First-principles data

With r²SCAN, we obtain for Ba26EuGe12O3 in I4/m (remark: the magnetic order is undecided) a magnetic moment per atom of 0.2 Bohr magnetons per atom.

With r2SCAN+rVV10, we obtain for In3K3Rh9Sn8 in P-6m2 a magnetic moment per atom of 0.0 Bohr magnetons per atom.

With r2SCAN+U, we obtain for MoNi3O6 in R3 a magnetic moment per atom of 0.0 Bohr magnetons per atom.

With r2SCAN+rVV10, we obtain for Co3Ga13Rb2 in Cmcm a magnetic moment per atom of 0.0 Bohr magnetons per atom.

With r²SCAN, we obtain for AgO10S3 in C2/c a magnetic moment per atom of 0.0 Bohr magnetons per atom.

Calculations on NaLa2TaO6 in P21/c with r²SCAN yield a magnetic moment per atom of 0.0 Bohr magnetons per atom.

Calculations on Tl2Rh5O10 in P21/m with r²SCAN yield a magnetic moment per atom of 0.0 Bohr magnetons per atom.

With r²SCAN, we obtain for Pt3Ru4 in Pnma a magnetic moment per atom of 0.0 Bohr magnetons per atom.

Calculations on AsOsSe in P21/c with r2SCAN+rVV10 yield a magnetic moment per atom of 0.0 Bohr magnetons per atom.

With r²SCAN, we obtain for AlAu2ReSi in P4/nmm a magnetic moment per atom of 0.0 Bohr magnetons per atom.

Calculations on B2C2W3 in P63/mmc with r²SCAN yield a magnetic moment per atom of 0.0 Bohr magnetons per atom.

With r²SCAN, we obtain for Au3Y in I4/mmm a magnetic moment per atom of 0.0 Bohr magnetons per atom.

Calculations on F4InO2V in P21/m with r2SCAN+rVV10 yield a magnetic moment per atom of 0.0 Bohr magnetons per atom.

Calculations on Ba3Sr3Be2O8 in R32 with r²SCAN yield a magnetic moment per atom of 0.0 Bohr magnetons per atom.

With r²SCAN, we obtain for BCa2GaO5 in Ima2 a magnetic moment per atom of 0.0 Bohr magnetons per atom.

With HSE, we obtain for LaCu16Be7AlGe7Se32 in P-42m a magnetic moment per atom of 0.0 Bohr magnetons per atom.

With r2SCAN+D4, we obtain for SbSe in R-3m a magnetic moment per atom of 0.0 Bohr magnetons per atom.

With r²SCAN, we obtain for CsZr14Ga4Sn2Si8 in Immm a magnetic moment per atom of 0.0 Bohr magnetons per atom.

Calculations on Ru3V in R-3m with r²SCAN (remark: the magnetic order is undecided) yield a magnetic moment per atom of 0.2 Bohr magnetons per atom.

With r²SCAN, we obtain for NaPd4 in I4/m a magnetic moment per atom of 0.2 Bohr magnetons per atom.

Calculations on B2Rh2Y in Fddd with r²SCAN yield a magnetic moment per atom of 0.0 Bohr magnetons per atom.

Calculations on GaGeNb in Cmcm with PBE0 yield a magnetic moment per atom of 0.0 Bohr magnetons per atom.

Calculations on Co2Ni in P-3m1 with r²SCAN yield a magnetic moment per atom of 1.4 Bohr magnetons per atom.

With HSE, we obtain for Cs2O3Sn in Cmc21 a magnetic moment per atom of 0.0 Bohr magnetons per atom.

With r²SCAN, we obtain for Ni3BeAlSi in P3m1 a magnetic moment per atom of 0.0 Bohr magnetons per atom.

Calculations on O24Ti9W2 in C2/m with r2SCAN+U yield a magnetic moment per atom of 0.0 Bohr magnetons per atom.

With r²SCAN, we obtain for SbW2 in P4/nmm a magnetic moment per atom of 0.0 Bohr magnetons per atom.

With r2SCAN+rVV10, we obtain for As8Bi14S12SnTc in P3m1 a magnetic moment per atom of 0.0 Bohr magnetons per atom.

Calculations on AlAuIrTa in P4/nmm with r²SCAN yield a magnetic moment per atom of 0.0 Bohr magnetons per atom.

Calculations on Ba3BiO5 in P21/c with r2SCAN+rVV10 yield a magnetic moment per atom of 0.0 Bohr magnetons per atom.

With r²SCAN, we obtain for B2CLaNi2 in I4/mmm a magnetic moment per atom of 0.0 Bohr magnetons per atom.

Calculations on Ge3Ir3Ni2 in Pbam with GGA-PBEsol yield a magnetic moment per atom of 0.0 Bohr magnetons per atom.